Calculated properties

[r²SCAN+SOC] Ti2VMo5 (I4/mmm, tetragonal), Nb atom occupying a vanadium lattice site, on 1 of 4 sublattice sites: ΔE_sub = -0.10 eV